Task: estimate the r²SCAN+rVV10 result for AgCl₆Ra₂ (P2₁/c, #14).
Answer: m(Ag) 0.38 μ_B

Task: estimate the r2SCAN result for SrMgAg4Sn2 (R-3m).
Answer: bare intraband plasma frequency ħω_p 4.63 eV, unscreened plasma energy (minimum over polarisation directions) 3.25 eV, position of the lowest plasmon resonance 10.80 eV, negative of the ratio of the real to the imaginary part of the permittivity at 633 nm 0.06, solar absorptance of an opaque sample 39 % and daylight transmittance of a 10 nm film 22 %